hexagonal TaCrN2 in P-6m2 by DFT-PBE → net spin moment 0.18 μ_B/atom
rhombohedral FeNiHf2O6 in R3 by DFT-PBEsol → net spin moment 0.60 μ_B/atom
Ni2Cu3, (001)-oriented film, ~12 Å thick ({110} of the parent cubic lattice), outermost Cu replaced by Rh by vdW-DF-C09 → net spin moment 0.21 μ_B/atom
trigonal VAsBr in P3m1, two-dimensional structure, 2L by LDA (VWN) → net spin moment 0.00 μ_B/atom